## the reaction CoCp2(g) + 2/3 Si3H8(g) → CoSi2(s) + 5 C2H2(g) + 8/3 H2(g)
ωB97M(2) with measured sublimation enthalpies and rev-vdW-DF2's formation energy of the solid results
remark: the same calculation in ωB97M-V missed its lab check
ΔH(298 K) of reaction: 8.29 eV

## tetragonal Ti$_2$CN (I4$_1$/amd, No. 141), La at the Ti position, an ordered alloy
RPBE on r2SCAN geometries results
remark: not checked against measurements
heat of solution of lanthanum (references: bulk La and bulk Ti): 5.65 eV

## N_Si point defect near the HfO$_2$/Si(001) interface, 8.2 Å into the Si from interface 2, the lower (001) face of Si against HfO2
r²SCAN results
remark: one site in one model; the same calculation in HSE06 missed its lab check
ε(+1/0) − E$_{VBM}$, Si: 0.07 eV
ε(0/-1) − E$_{VBM}$, Si: 0.69 eV

## adsorbed RuCl2(CO)3 on Ru(0001) with preadsorbed Cl at 3.9 atoms/nm², 1.02 nm² surface supercell
r2SCAN+rVV10//rev-vdW-DF2 results
remark: the same calculation in rev-vdW-DF2 missed its lab check on clean surfaces; the layer rearranges into a higher form than its reference, and a lower one may exist
adsorption energy (negative values indicate binding): -4.49 eV

## clean c-TaN(100) with a distorted structure, C atom (bonded to 3 H and N; one of 2 alike) of intact adsorbed HNMe2, coverage 0.65 per nm²
r2SCAN+rVV10 results
remark: the thin slab distorts; the surface is metastable, as it has a lower form
bond length d(C-H): 1.09 Å
bond length d(C-N): 1.47 Å
vertical offset Δz from the highest non-H atom of the pre-adsorption surface: 2.3 Å

## bare Au(111) surface, ordered monolayer of the phosphonic acid C12H24F3O3P (R-PO(OH)2 → RPO3H* + ½ H2, R = 12,12,12-trifluorododecyl), 3.92 molecules per nm², 2 per cell
optB88-vdW on rev-vdW-DF2 geometries results
remark: not checked against measurements; without the herringbone reconstruction
per-molecule reaction energy ΔE$_r$ (from the uncoated surface and gaseous reactant, ΔE$_r$ < 0 favorable): -1.91 eV

## wurtzite-phase Zn$_{0.67}$Mg$_{0.33}$O (0001) layer between two grounded Mo-terminated MoN (0001) contacts, 8 cation planes thick, ordered alloy with zigzag chains of the rarer cation, NiAs-type MoN strained to fit the film, single domain
PBEsol with a finer k-mesh on r2SCAN+rVV10 geometries results
remark: the same calculation in HSE06 missed its lab check; an interface reacted; carriers spilled into the film in r2SCAN+rVV10, so barriers and fields reflect a pinned band edge, not the interface
electron barrier height for polarization directed away from the interface: -0.53 eV
electron barrier Φ$_e$ at the interface with positive bound polarization charge: -0.95 eV
Φ$_p$ (P pointing away from the interface): 2.16 eV
hole Schottky barrier height with polarization pointing toward the interface: 2.58 eV

## interstitial H in amorphous In-Mg oxide (In:Mg = 5:1), 145-atom sample no. 5
HISS results
remark: a learned potential made the glass; the activation energy is too high, to judge by measurements on In-Ga-Zn oxides
macroscopic migration barrier, highest saddle on the easiest long-range path minus deepest-site energy, q = +1: 1.14 eV